First-principles data

surface step Rh(CH2CHCH2)3* + O* → Rh(CH2CHCH2)2(CH2CHCH)* + OH* on an Rh(111) slab carrying 10.2 preadsorbed O atoms per nm², cell cross-section 1.57 nm^2 by harmonic transition-state theory on optB88-vdW//rev-vdW-DF2 (remark: the same calculation in rev-vdW-DF2 missed its lab check on clean surfaces' barriers; an adsorbed state may be short-lived; may be too fast, as any rise to the separated fragments isn't counted) -> log10 of the forward rate constant in s⁻¹ (200 °C, per site at unit coverages) -4.2, log10 of the forward rate constant in s⁻¹ (300 °C, per site at unit coverages) -1.1, log10 of the forward rate constant in s⁻¹ (400 °C, per site at unit coverages) 1.0
HCOOH(a) → HCOO(a) + H(a) on the Ir(100) facet by harmonic transition-state theory on optB88-vdW//rev-vdW-DF2 (remark: the same calculation in rev-vdW-DF2 missed its lab check on barriers) -> log10 of the forward rate constant in s⁻¹ (200 °C) 10.9, log10 of the forward rate constant in s⁻¹ (300 °C) 11.2, log10 of the forward rate constant in s⁻¹ (400 °C) 11.5, log10 of the backward rate constant in s⁻¹ (300 °C, per site at unit coverages) 4.2, log10 of the reaction probability per collision from the gas (300 °C) 0.0
C2H4* → CH2CH* + H* on Al/Ru-terminated RuAl(110) by harmonic transition-state theory on r2SCAN+rVV10//rev-vdW-DF2 (remark: the same calculation in rev-vdW-DF2 missed its lab check on barriers; the slab's lower magnetic state isn't used) -> log10 of the forward rate constant in s⁻¹ (200 °C) 11.3, log10 of the forward rate constant in s⁻¹ (300 °C) 11.6, log10 of the forward rate constant in s⁻¹ (400 °C) 11.8, log10 of the backward rate constant in s⁻¹ (300 °C, per site at unit coverages) 8.2, log10 of the reaction probability per collision from the gas (300 °C) 0.0
decomposition of surface-bound CH3CH2I to surface-bound C2H5 and I on Ru(0001) with 9.8 coadsorbed CO per nm², cell cross-section 1.02 nm^2 by harmonic transition-state theory on r2SCAN+rVV10//rev-vdW-DF2 (remark: the same calculation in rev-vdW-DF2 missed its lab check on clean surfaces' barriers) -> log10 of the forward rate constant in s⁻¹ (200 °C) 6.4, log10 of the forward rate constant in s⁻¹ (300 °C) 7.5, log10 of the forward rate constant in s⁻¹ (400 °C) 8.2, log10 of the backward rate constant in s⁻¹ (300 °C, per site at unit coverages) 0.2